PBEsol predicts that orthorhombic InAgCu₇ (Imm2, orthorhombic) has a formation energy of 0.03 eV per atom. PET-MAD-S 1.6 (machine-learned potential) predicts that tetragonal CdBeGe₂As₄ (I4̄2m, tetragonal) has a formation energy of -0.15 eV per atom. MACE-MPA-0 (machine-learned potential) predicts that Y5BSe4 (I4/m) has a formation energy of -1.56 eV per atom. HSE06 predicts that rhombohedral RhV₃Ta₂ (R3̄m, rhombohedral) has a formation energy of -0.36 eV per atom. AM05 predicts that rhombohedral Sn₄AgRu₂ (R3̄m, rhombohedral) (remark: doubtful: it includes the strain energy of another functional's geometry) has a formation energy of 0.06 eV per atom. r2SCAN+D3(BJ)-ATM predicts that triclinic BeRb₄AsP (P1, triclinic) (remark: doubtful: it includes the strain energy of another functional's geometry) has a formation energy of -0.51 eV per atom. PBEsol predicts that cubic Ir₃CoRh₄Mn₄Si₄ (P4̄3m, cubic) has a formation energy of -0.47 eV per atom. revTPSS gives hexagonal GaV₃C₂ (P6₃/mmc, hexagonal) (remark: doubtful: it includes the strain energy of another functional's geometry) a formation energy of -0.63 eV per atom. r2SCAN gives tetragonal LaMg₄Ba₃ (P4/mmm, tetragonal) a formation energy of -0.06 eV per atom. TM predicts that Co7LiCu4 (Pmm2) (remark: doubtful: it includes the strain energy of another functional's geometry) has a formation energy of 0.12 eV per atom. LAK gives BaPtIrGa2 (I-4m2) (remark: doubtful: it includes the strain energy of another functional's geometry) a formation energy of -0.73 eV per atom. PET-MAD-S 1.6+D3(BJ) (machine-learned potential) gives Be2Zn3Se5 (R3m) a formation energy of -0.85 eV per atom. r2SCAN predicts that cubic Fe₅CuSe₈ (F4̄3m, cubic) (remark: doubtful: the cell isn't fully relaxed) has a formation energy of -0.25 eV per atom. SCAN+rVV10 gives rhombohedral GaYCO (R3̄m, rhombohedral) a formation energy of -1.58 eV per atom. LDA gives InZrSc5Sn (Amm2) (remark: doubtful: it includes the strain energy of another functional's geometry) a formation energy of -0.39 eV per atom. RPA@r2SCAN predicts that cubic TiZrSr₂O₆ (Fm3̄m, cubic) has a formation energy of -3.47 eV per atom. optPBE-vdW predicts that tetragonal ZnRb₂Cl₂Br₂ (I4/mmm, tetragonal) has a formation energy of -1.75 eV per atom. vdW-DF3-opt1 predicts that orthorhombic AgLiTl₂Br₂Cl₂ (Pmm2, orthorhombic) (remark: doubtful: it includes the strain energy of another functional's geometry) has a formation energy of -1.11 eV per atom. PBEsol gives orthorhombic NiTiY (Pnma, orthorhombic) a formation energy of -0.27 eV per atom. PET-OMAD-S (machine-learned potential) predicts that cubic RhAgK₂Cl₆ (Fm3̄m, cubic) has a formation energy of -1.16 eV per atom. PET-MAD-S 1.6 (machine-learned potential) gives trigonal Ge₃S₄Te₂ (P3m1, trigonal) (remark: doubtful: it includes the strain energy of another functional's geometry) a formation energy of -0.12 eV per atom. PBEsol predicts that rhombohedral CaHfS₃ (calcium hafnium sulfide) (R3̄, rhombohedral) has a formation energy of -1.80 eV per atom. LDA gives orthorhombic AlNi₂Sr₂ (Immm, orthorhombic) (remark: doubtful: it includes the strain energy of another functional's geometry) a formation energy of -0.16 eV per atom. PBEsol predicts that tetragonal Nd₂CuO₄ (neodymium copper oxide) (I4/mmm, tetragonal) has a formation energy of -2.66 eV per atom.